* tetragonal Ti$_{5}$Al$_{3}$Bi (I4/mmm): r2SCAN meta-GGA share of the equilibrium shape on its main form of face 57 %, elongation of the equilibrium shape 1
* tetragonal Cd$_{2}$SnS$_{4}$ (I-42m): HSE06+D3 volume 25.2 Å³ per atom